Computed values

Crystal & Symmetry & Functional & Result \\
\hline
HfTe₄Cl₆ & #2 & r²SCAN+rVV10 & occupied Cl 3p band center relative to the valence band maximum -2.13 eV \\
Cr₃InSe₃ & #176 & r2SCAN & occupied Se 4p band center relative to the valence band maximum -3.29 eV \\